Calculations on the CaCu8As4 (101) surface (space group #87) (7.1 Å film) with DFT-r2SCAN yield a surface formation energy of 0.84 J/m^2.
Calculations on the (001) surface of Al5Se8 (space group F-43m) (5.2 Å film) with TM (remark: doubtful: it includes the strain energy of another functional's geometry) yield a surface formation energy of 0.22 J/m^2.
With PET-OMAD-S (machine-learned potential), we obtain for the (001) surface of La5RuTe4 (space group I4/m) (12.8 Å film) a surface formation energy of 0.39 J/m^2.
With DFT-r2SCAN, we obtain for the Na2Li2HfO4 (001) surface (space group #12) (18.4 Å film) a surface formation energy of 0.52 J/m^2.
Calculations on the americium oxychloride (100) surface (space group #129) (5.9 Å film) with DFT-HSE06 (remark: doubtful: it includes the strain energy of another functional's geometry) yield a surface formation energy of 0.78 J/m^2.
With OFR2, we obtain for the Au3ZnSn3 (11-20) surface (space group #148) (7.9 Å film) (remark: doubtful: it includes the strain energy of another functional's geometry) a surface formation energy of 0.57 J/m^2.
With PET-OMat-S (machine-learned potential), we obtain for the (11-20) surface of La2FePdO6 (space group R-3) (5.6 Å film) (remark: not the ground state) a surface formation energy of 0.68 J/m^2.
With optB86b-vdW, we obtain for the Ru3Ni (11-20) surface (space group #187) (4.0 Å film) (remark: doubtful: it includes the strain energy of another functional's geometry) a surface formation energy of 3.35 J/m^2.
With DFT-r2SCAN, we obtain for the disodium cyanamide (100) surface (space group #12) (14.2 Å film) a surface formation energy of 0.68 J/m^2.
With HSEsol, we obtain for the Sc6GeTe5 (010) surface (space group #12) (6.1 Å film) (remark: doubtful: it includes the strain energy of another functional's geometry) a surface formation energy of 0.72 J/m^2.
Calculations on the Ti3Cu2O (001) surface (space group #213) (8.3 Å film) with BEEF-vdW (remark: doubtful: it includes the strain energy of another functional's geometry) yield a surface formation energy of 2.02 J/m^2.
Calculations on the (100) surface of CaPd2PAs (space group I4mm) (6.3 Å film) with PET-OMat-S (machine-learned potential) yield a surface formation energy of 0.76 J/m^2.
Calculations on the ZrNi5B2 (010) surface (space group #71) (15.2 Å film) with r2SCAN+rVV10 (remark: doubtful: it includes the strain energy of another functional's geometry) yield a surface formation energy of 2.93 J/m^2.
With LAK, we obtain for the OsGa2 (001) surface (space group #70) (6.5 Å film) (remark: doubtful: it includes the strain energy of another functional's geometry) a surface formation energy of 1.60 J/m^2.
Calculations on the ordered Hf0.8Zr0.2Co (110) surface (space group #123) (6.6 Å film) with DFT-r2SCAN (remark: doubtful) yield a surface formation energy of 2.21 J/m^2.
With DFT (LDA), we obtain for the CaMgAu2 (11-20) surface (space group #166) (4.7 Å film) (remark: doubtful: it includes the strain energy of another functional's geometry) a surface formation energy of 0.96 J/m^2.
With r2SCAN+D3(BJ)-ATM+SOC, we obtain for the SrCuBi (11-20) surface (space group #194) (9.2 Å film) a surface formation energy of 0.86 J/m^2.
Calculations on the Be2CdSe3 (010) surface (space group #43) (5.8 Å film) with PET-OMAD-S+D3(BJ) (machine-learned potential) yield a surface formation energy of 0.75 J/m^2.
With PET-OMAD-S (machine-learned potential), we obtain for the Mg2LaPt (010) surface (space group #63) (5.2 Å film) a surface formation energy of 0.80 J/m^2.
Calculations on the (111) surface of Cu3Si (space group Pm-3m) (4.2 Å film) with DFT-PBEsol yield a surface formation energy of 1.27 J/m^2.
Calculations on the (11-20) surface of Cd3HgS2Te2 (space group P3m1) (10.9 Å film) with DFT-HSE06 yield a surface formation energy of 0.14 J/m^2.
With DFT (LDA), we obtain for the CaRuRhC2 (100) surface (space group #119) (14.8 Å film) (remark: doubtful: it includes the strain energy of another functional's geometry) a surface formation energy of 1.76 J/m^2.
With MACE-MPA-0 (machine-learned potential), we obtain for the ThCr2Si2-type BaRu2As2 (101) surface (space group #139) (11.8 Å film) a surface formation energy of 1.12 J/m^2.
With DFT-PBEsol, we obtain for the Zr8N3O2 (110) surface (space group #12) (11.0 Å film) a surface formation energy of 2.00 J/m^2.
Calculations on the Y4PtIn3 (110) surface (space group #123) (12.5 Å film) with r2SCAN+SOC (remark: doubtful: it includes the strain energy of another functional's geometry) yield a surface formation energy of 0.94 J/m^2.
With r2SCAN+SOC, we obtain for the (100) surface of BaTiPt (space group P4/nmm) (11.3 Å film) (remark: doubtful: it includes the strain energy of another functional's geometry) a surface formation energy of 1.03 J/m^2.
Calculations on the rubidium tin trichloride (100) surface (space group #11) (11.0 Å film) with DFT-HSE06 yield a surface formation energy of 0.09 J/m^2.
Calculations on the (010) surface of YPd6Zn5 (space group Cmmm) (6.2 Å film) with DFT-r2SCAN yield a surface formation energy of 1.46 J/m^2.
Calculations on the Cs2YbCl4 (100) surface (space group #139) (5.3 Å film) with r2SCAN+SOC (remark: doubtful: it includes the strain energy of another functional's geometry) yield a surface formation energy of 0.19 J/m^2.
With PET-OMAD-S (machine-learned potential), we obtain for the TiAgCuAl (110) surface (space group #99) (8.0 Å film) a surface formation energy of 1.65 J/m^2.
Calculations on the (100) surface of CoGe (space group Pnma) (13.4 Å film) with vdW-DF-cx (remark: doubtful: it includes the strain energy of another functional's geometry) yield a surface formation energy of 2.64 J/m^2.
With DFT-r2SCAN, we obtain for the SrScCuSeTe2 (110) surface (space group #63) (7.9 Å film) a surface formation energy of 0.50 J/m^2.